Simulation summary

Crystal & Space group & System & Functional & Remark & Result \\
\hline
Hf2Nb2Zn & I4/mmm & (110) surface, 4.7 Å film & DFT-LDA & - & electronic DOS in a window of about ±0.2 eV centered on the Fermi energy 1.116 states/eV per atom \\
CoAu$_{2}$CuSn$_{4}$ & P3m1, #156 & (11$\bar{2}$0)-oriented surface, 8.2 Å film & HSE & - & electronic DOS in a window of about ±0.2 eV centered on the Fermi energy 0.445 states/eV per atom \\
CoGa2Al6 & Immm & (001) surface, 12.5 Å film & r²SCAN & - & electronic DOS in a window of about ±0.2 eV centered on the Fermi energy 0.379 states/eV per atom \\
MgZr$_{2}$Mo & P4/mmm, #123 & (1 1 0)-oriented surface, 7.2 Å film & HSE12s & - & electronic DOS in a window of about ±0.2 eV centered on the Fermi energy 1.005 states/eV per atom \\
HfZrTa2Si2 & I4mm & (100) surface, 7.6 Å film & GGA-PBEsol & - & electronic DOS in a window of about ±0.2 eV centered on the Fermi energy 1.012 states/eV per atom \\
Mg3Y3Au2Cu & P-62m & - & r2SCAN+SOC & - & electronic DOS in a window of about ±0.2 eV centered on the Fermi energy 0.692 states/eV per atom \\
WReO$_{6}$ & Amm2, #38 & - & DFT-LDA & - & electronic DOS in a window of about ±0.2 eV centered on the Fermi energy 0.290 states/eV per atom \\
LuCo$_{2}$Ge$_{2}$ & I4/mmm, #139 & (1 0 0)-oriented surface, 7.7 Å film & r²SCAN & - & electronic DOS in a window of about ±0.2 eV centered on the Fermi energy 0.730 states/eV per atom \\
Co$_{3}$PtNi$_{2}$ & I4$_{1}$/amd, #141 & (0 0 1)-oriented surface, 5.3 Å film & LDA+SOC & - & electronic DOS in a window of about ±0.2 eV centered on the Fermi energy 1.802 states/eV per atom; max. atomic spin moment m$_{s}$ 1.814 μB; magnitude of the largest atomic orbital magnetic moment 0.100 μB \\
Co4Pd3 & Immm & - & r²SCAN & - & electronic DOS in a window of about ±0.2 eV centered on the Fermi energy 0.760 states/eV per atom; spin polarization P close to the Fermi level -65.08 %; max. atomic spin moment m$_{s}$ 2.038 μB \\
Mn2GaGe & I4mm & (100) surface, 4.1 Å film & r²SCAN & - & electronic DOS in a window of about ±0.2 eV centered on the Fermi energy 0.686 states/eV per atom; spin polarization P close to the Fermi level -28.12 %; max. atomic spin moment m$_{s}$ 3.718 μB \\
BaSrPt$_{2}$Ga$_{2}$ & P$\bar{3}$m1, #164 & (11$\bar{2}$0)-oriented surface, 10.9 Å film & HSE & - & electronic DOS in a window of about ±0.2 eV centered on the Fermi energy 0.396 states/eV per atom \\
MgTaRh2 & P4/mmm & (110) surface, 6.4 Å film & HSEsol+SOC & - & electronic DOS in a window of about ±0.2 eV centered on the Fermi energy 0.576 states/eV per atom \\
NiAgAl3 & R3m & (11-20) surface, 7.1 Å film & DFT-LDA & doubtful & electronic DOS in a window of about ±0.2 eV centered on the Fermi energy 0.495 states/eV per atom \\
Ti$_{2}$Nb$_{2}$C$_{3}$ & C2/m, #12 & - & r2SCAN+SOC & - & electronic DOS in a window of about ±0.2 eV centered on the Fermi energy 0.354 states/eV per atom \\
V4SiSb2 & I4/mcm & (101) surface, 6.3 Å film & WC & - & electronic DOS in a window of about ±0.2 eV centered on the Fermi energy 1.038 states/eV per atom \\